Simulation summary

RPA@r²SCAN gives NaZnAs in P6̄m2, no. 187 a formation energy of -0.49 eV/atom.
DFT-LDA gives Hf₃ZrO in Pm3̄m, no. 221 a formation energy of -1.27 eV/atom.
r²SCAN+D3(BJ) predicts that ReTiMoS₆ in P3m1, no. 156 has a formation energy of -0.98 eV/atom.
SevenNet-l3i5 (machine-learned potential) predicts that ordered Si₁.₅Ge₁.₅N₄ in R3̄m, no. 166 has a formation energy of -0.50 eV/atom.
GGA-PBEsol predicts that Ga₄NP₃ in Amm2, no. 38 has a formation energy of -0.28 eV/atom.
PET-OMat-S (machine-learned potential) gives Sc2InAlN4 in C2/m a formation energy of -1.13 eV/atom.
r²SCAN+SOC gives Ta₂V₄C₃N₃ in P3m1, no. 156 a formation energy of -0.82 eV/atom.
MACE-MPA-0 (machine-learned potential) predicts that Au₉CdIn₂ in P3̄m1, no. 164 has a formation energy of -0.11 eV/atom.
PET-MAD-S 1.6 (machine-learned potential) predicts that In₂BNP₂ in Cm, no. 8 has a formation energy of -0.18 eV/atom.
RPA@r²SCAN predicts that B2CSe in I-42d has a formation energy of -0.03 eV/atom.
SCAN predicts that VRuGe in P-6m2 has a formation energy of -0.34 eV/atom.
GGA-PBEsol gives CuHg₂BS₄ in I4̄, no. 82 a formation energy of -0.28 eV/atom.
DFT-LDA gives Ba2Cu3 in R-3m a formation energy of 0.10 eV/atom.
HSE06 hybrid DFT gives Mg3Pt2Cu in Cmmm a formation energy of -0.68 eV/atom.
PET-OMAD-S (machine-learned potential) gives NaLiTa₂S₄ in P3̄m1, no. 164 a formation energy of -1.32 eV/atom.
SevenNet-l3i5 (machine-learned potential) gives Ag₈Al in I4/mmm, no. 139 a formation energy of -0.03 eV/atom.